Bi diffusion along the Σ5 (210)[001] symmetric tilt grain boundary in fcc Cu / DFT-r2SCAN (remark: this method missed its lab check) / E_seg relative to the most stable bulk Cu site (negative = bound) -1.81 eV
S diffusion along the coincidence interface of Cu(111) with C-terminated 3C-SiC(-1-1-1), 13:9 supercell match, relative rotation 13.9°, with the strain (-1.4% and -1.4%) applied to SiC / RPBE (remark: the same calculation in r2SCAN missed its lab check; an idealized interface) / E_seg relative to the most stable bulk Cu site (negative = bound) -0.96 eV